Computed values

compound & space group & system & functional & remark & result \\
\hline
V2MoZn & P4/nmm & - & PBEsol & - & magnetic moment 0.19 μB/atom \\
rhombohedral Ra2LaSbO6 & R-3 & -1.5% axial strain in the [11-20] direction & HSE06 & - & calculated Eg (direct) 5.629 eV \\
rhombohedral MgHfO3 (magnesium hafnate) & R3c & - & PET-OMAD-S (machine-learned potential) & - & bulk modulus K 163 GPa \\
hexagonal Hf2AlO & P63/mmc & - & SCAN & doubtful: it includes the strain energy of another functional's geometry & E_form -1.47 eV atom⁻¹ \\